First-principles data

Compound & Space group & Method & Bulk modulus K [GPa] \\
\hline
Hf2NiGe & P21/m & r2SCAN meta-GGA & 153 \\